DFT results

transition-state theory on r2SCAN+rVV10 gives the reaction AsH3(g) → AsH2* + H* (dissociative adsorption) at the two atoms of one dimer (bare Ge and bare Ge) on H/Si(001)-(2×1), H-covered everywhere but the reaction site (2.36 nm² slab cell) (remark: this method missed its lab check on barriers) a log10 of the gas-surface reaction rate in s⁻¹ per free site at a reactant gas pressure of 1 Torr and 400 °C of 3.2, a log10 of the gas-surface reaction rate in s⁻¹ per free site at a reactant gas pressure of 1 Torr and 600 °C of 3.1, a log10 of the gas-surface reaction rate in s⁻¹ per free site at a reactant gas pressure of 1 Torr and 800 °C of 3.1, a log10 of the gas-surface reaction rate in s⁻¹ per free site at a reactant gas pressure of 1 Torr and 1000 °C of 3.1, a log10 of the surface reaction rate constant in s⁻¹, starting from the adsorbed state, at 400 °C of 8.3 and a log10 of the surface reaction rate constant in s⁻¹, starting from the adsorbed state, at 600 °C of 9.2.
RPBE molecular dynamics predicts that one impact of a neutral 25 eV Ar atom on clean (-111) surface of monoclinic HfO2 (incident along the normal, aimed at a point 0.1 Å from the highest Hf atom, on a line that passes 1.69 Å from O at the top and 0.10 Å from Hf 0.9 Å below the top, slab at 0 K) (remark: not checked against measurements; one trajectory, not a mean) has a largest depth attained by Ar along the inward normal from the uppermost host atom (negative above it) of -0.59 Å and a greatest recoil energy of any of the slab's atoms of 10.78 eV.